DFT results

Q: What does transition-state theory on r²SCAN+rVV10 give for the reaction Mo(cht)(CO)3 → Mo(cht)(CO)2* + CO* (Mo(cht)(CO)3 = tricarbonyl(cycloheptatriene)molybdenum) at a full inhibitor layer of butanethiol (bound by BuSH → C4H9S* + ½ H2; 5.6 per nm²), less one molecule per cell, on pristine TiN(100) (1.78 nm² supercell, gas pressure 10 Pa) (remark: not checked against measurements; from a constrained structure, not a true saddle; the reference layer relaxed to a lower form; with estimated vibrations)?
A: The log10 of the prefactor of the reaction from the adsorbed state in s⁻¹ at 250 °C is 10.8 and the log10 k_fwd (k_fwd in s⁻¹, adsorbed reactant) at 250 °C is -28.4.

Q: What does r²SCAN on PBEsol geometries give for Ti lattice sites left vacant at random in TiSi2 [Fddd, no. 70] (19% of Ti sites, equivalent to 6.2 per 100 total lattice sites)?
A: The approx. Ti share of PDOS(EF) is 75 % and the approx. Si share of PDOS(EF) is 25 %.

Q: What does r²SCAN give for Mn on Zn's site at the coherent twin boundary on (111) in ZnSe [F-43m] (a rotation twin, charge 0) (remark: not checked against measurements)?
A: The segregation energy at the site closest to the fault plane (negative = bound) is -0.011 eV and the change in fault energy per 1% of sites, estimated for a dilute random solid solution is -0.2 mJ/m².

Q: What does PBEsol give for the vacancy left by removing one Al atom from the Al-terminated (100) surface of CsCl-type NiAl (non-reconstructed surface, lowest-γ termination) (remark: not checked against measurements; this ideal face wouldn't be stable in equilibrium)?
A: The E_f^eff at 300 °C (relative to stoichiometric bulk) is -0.13 eV.